Relaxed structures from a DFT study of CH3CHCH2 adsorbed on Pt(111)

They can include metastable forms and reference structures, such as a clean host or a free molecule. Learned potentials proposed many of the starting structures, and made any amorphous part.

A slab (C3H6Pt76), relaxed in rev-vdW-DF2 with the first 38 atoms held:
85
Lattice="12.1874 0 0 -6.0937 10.5546 0 0 0 25" pbc="T T F"
Pt 0 0 6
Pt 4.811 0.555 6
Pt 9.622 1.111 6
Pt 2.245 1.667 6
Pt 7.056 2.222 6
Pt -0.321 2.777 6
Pt 4.49 3.333 6
Pt 9.301 3.889 6
Pt 1.924 4.444 6
Pt 6.735 5 6
Pt -0.641 5.555 6
Pt 4.169 6.111 6
Pt -3.207 6.666 6
Pt 1.604 7.222 6
Pt 6.414 7.777 6
Pt -0.962 8.333 6
Pt 3.849 8.888 6
Pt -3.528 9.444 6
Pt 1.283 9.999 6
Pt 3.207 0.37 8.283
Pt 8.018 0.926 8.283
Pt 0.641 1.481 8.283
Pt 5.452 2.037 8.283
Pt 10.263 2.592 8.283
Pt 2.886 3.148 8.283
Pt 7.697 3.703 8.283
Pt 0.321 4.259 8.283
Pt 5.132 4.814 8.283
Pt -2.245 5.37 8.283
Pt 2.566 5.925 8.283
Pt 7.377 6.481 8.283
Pt 0 7.036 8.283
Pt 4.811 7.592 8.283
Pt -2.566 8.147 8.283
Pt 2.245 8.703 8.283
Pt -5.132 9.258 8.283
Pt -0.321 9.814 8.283
Pt 4.49 10.369 8.283
Pt 1.609 0.173 10.538
Pt 6.417 0.742 10.54
Pt 11.232 1.294 10.539
Pt 3.848 1.853 10.539
Pt 8.666 2.406 10.529
Pt 1.281 2.963 10.541
Pt 6.098 3.521 10.538
Pt 3.516 4.631 10.54
Pt 5.777 6.292 10.541
Pt 3.207 7.4 10.535
Pt 0.646 8.516 10.533
Pt 5.468 9.062 10.538
Pt -1.924 9.628 10.533
Pt 2.895 10.18 10.537
Pt -1.274 4.086 10.564
Pt 8.35 5.197 10.564
Pt 0.929 5.738 10.585
Pt -1.601 6.842 10.568
Pt -4.141 7.932 10.586
Pt 4.816 0.572 12.831
Pt 9.631 1.105 12.83
Pt 2.249 1.678 12.832
Pt 7.057 2.226 12.832
Pt -0.314 2.776 12.833
Pt 4.494 3.341 12.83
Pt 9.295 3.855 12.803
Pt 1.925 4.45 12.839
Pt 6.74 5.003 12.832
Pt 4.179 6.116 12.832
Pt 1.622 7.229 12.825
Pt 6.426 7.779 12.838
Pt -0.942 8.37 12.803
Pt 3.861 8.894 12.83
Pt -3.521 9.458 12.833
Pt 1.298 10.008 12.831
Pt -6.083 10.553 12.833
Pt -0.652 5.572 13.018
Pt -3.173 6.666 13.002
C -2.591 6.397 15.008
C -1.24 5.763 15.056
H -1.294 4.698 15.333
H 8.791 5.763 15.406
H -2.615 7.411 15.433
H -0.113 7.563 15.538
H 0.808 6.047 15.751
C -0.185 6.508 15.847
H -0.466 6.489 16.916

A slab (C3H6Pt76), relaxed in rev-vdW-DF2 with the first 38 atoms held:
85
Lattice="12.1874 0 0 -6.0937 10.5546 0 0 0 25" pbc="T T F"
Pt 0 0 6
Pt 4.811 0.555 6
Pt 9.622 1.111 6
Pt 2.245 1.667 6
Pt 7.056 2.222 6
Pt -0.321 2.777 6
Pt 4.49 3.333 6
Pt 9.301 3.889 6
Pt 1.924 4.444 6
Pt 6.735 5 6
Pt -0.641 5.555 6
Pt 4.169 6.111 6
Pt -3.207 6.666 6
Pt 1.604 7.222 6
Pt 6.414 7.777 6
Pt -0.962 8.333 6
Pt 3.849 8.888 6
Pt -3.528 9.444 6
Pt 1.283 9.999 6
Pt 3.207 0.37 8.283
Pt 8.018 0.926 8.283
Pt 0.641 1.481 8.283
Pt 5.452 2.037 8.283
Pt 10.263 2.592 8.283
Pt 2.886 3.148 8.283
Pt 7.697 3.703 8.283
Pt 0.321 4.259 8.283
Pt 5.132 4.814 8.283
Pt -2.245 5.37 8.283
Pt 2.566 5.925 8.283
Pt 7.377 6.481 8.283
Pt 0 7.036 8.283
Pt 4.811 7.592 8.283
Pt -2.566 8.147 8.283
Pt 2.245 8.703 8.283
Pt -5.132 9.258 8.283
Pt -0.321 9.814 8.283
Pt 4.49 10.369 8.283
Pt 1.612 0.179 10.534
Pt 6.417 0.736 10.536
Pt 11.227 1.291 10.535
Pt 3.848 1.842 10.531
Pt 8.66 2.402 10.54
Pt 1.283 2.959 10.54
Pt 6.094 3.514 10.54
Pt -1.284 4.074 10.531
Pt 3.528 4.627 10.539
Pt 8.346 5.183 10.535
Pt 0.965 5.738 10.534
Pt 5.775 6.291 10.54
Pt 3.205 7.407 10.533
Pt -4.168 7.956 10.537
Pt 5.455 9.069 10.54
Pt 2.888 10.176 10.534
Pt -1.589 6.879 10.601
Pt 0.619 8.512 10.591
Pt -1.904 9.6 10.598
Pt 12.18 0.008 12.834
Pt 4.809 0.607 12.807
Pt 9.633 1.115 12.834
Pt 2.245 1.672 12.835
Pt 7.064 2.23 12.835
Pt -0.319 2.765 12.833
Pt 4.49 3.349 12.834
Pt 9.299 3.888 12.833
Pt 1.931 4.44 12.835
Pt 6.731 5 12.835
Pt -0.632 5.516 12.804
Pt 4.18 6.11 12.835
Pt -3.232 6.651 12.826
Pt 1.638 7.21 12.817
Pt 6.407 7.78 12.838
Pt 3.856 8.889 12.838
Pt -3.567 9.455 12.817
Pt 1.31 10.018 12.817
Pt -0.973 8.34 13.124
C -1.277 9.077 15.154
C -0.565 7.86 15.254
H -0.751 10.029 15.264
H -0.715 5.7 15.423
H 0.524 7.925 15.353
H -2.341 9.097 15.406
H -2.266 6.566 15.628
C -1.184 6.616 15.819
H -1.02 6.618 16.912

A slab (C3H6Pt76), relaxed in rev-vdW-DF2 with the first 38 atoms held:
85
Lattice="12.1874 0 0 -6.0937 10.5546 0 0 0 25" pbc="T T F"
Pt 0 0 6
Pt 4.811 0.555 6
Pt 9.622 1.111 6
Pt 2.245 1.667 6
Pt 7.056 2.222 6
Pt -0.321 2.777 6
Pt 4.49 3.333 6
Pt 9.301 3.889 6
Pt 1.924 4.444 6
Pt 6.735 5 6
Pt -0.641 5.555 6
Pt 4.169 6.111 6
Pt -3.207 6.666 6
Pt 1.604 7.222 6
Pt 6.414 7.777 6
Pt -0.962 8.333 6
Pt 3.849 8.888 6
Pt -3.528 9.444 6
Pt 1.283 9.999 6
Pt 3.207 0.37 8.283
Pt 8.018 0.926 8.283
Pt 0.641 1.481 8.283
Pt 5.452 2.037 8.283
Pt 10.263 2.592 8.283
Pt 2.886 3.148 8.283
Pt 7.697 3.703 8.283
Pt 0.321 4.259 8.283
Pt 5.132 4.814 8.283
Pt -2.245 5.37 8.283
Pt 2.566 5.925 8.283
Pt 7.377 6.481 8.283
Pt 0 7.036 8.283
Pt 4.811 7.592 8.283
Pt -2.566 8.147 8.283
Pt 2.245 8.703 8.283
Pt -5.132 9.258 8.283
Pt -0.321 9.814 8.283
Pt 4.49 10.369 8.283
Pt 6.414 0.731 10.535
Pt 11.236 1.293 10.533
Pt 3.853 1.849 10.538
Pt 8.665 2.404 10.536
Pt 1.286 2.957 10.534
Pt 6.099 3.513 10.542
Pt -1.279 4.07 10.54
Pt 3.532 4.625 10.54
Pt 8.342 5.185 10.535
Pt 0.967 5.739 10.539
Pt 5.785 6.291 10.534
Pt -1.6 6.848 10.535
Pt 3.215 7.403 10.538
Pt 0.642 8.52 10.529
Pt 5.46 9.068 10.536
Pt 2.893 10.182 10.539
Pt 1.624 0.164 10.587
Pt -4.153 7.984 10.591
Pt -1.958 9.624 10.611
Pt 12.165 0.026 12.804
Pt 4.856 0.592 12.824
Pt 9.627 1.124 12.834
Pt 2.259 1.706 12.82
Pt 7.082 2.23 12.835
Pt -0.306 2.79 12.836
Pt 4.507 3.344 12.838
Pt 9.316 3.885 12.836
Pt 1.938 4.459 12.836
Pt 6.748 4.998 12.837
Pt -0.625 5.553 12.833
Pt 4.177 6.112 12.834
Pt -3.192 6.64 12.822
Pt 1.631 7.223 12.832
Pt 6.405 7.754 12.812
Pt -0.906 8.32 12.807
Pt 3.858 8.894 12.833
Pt 1.305 10.005 12.837
Pt -3.495 9.451 13.121
C -4.326 9.532 15.142
C -2.917 9.528 15.258
H -4.882 10.467 15.255
H -1.135 8.299 15.433
H -4.884 8.622 15.382
H -2.422 10.499 15.376
H -2.673 7.402 15.614
C -2.167 8.357 15.819
H -2.097 8.488 16.915
